Calculated properties

Ge1 Sb2 Sc2 Te7 [P3̄m1, #164]
functional: r2SCAN+rVV10
effective mass of electrons: 0.85 mₑ

ordered HfSn₀.₅Ge₀.₅O₄ [Cmmm, #65]
functional: PBEsol
effective mass of electrons: 0.34 mₑ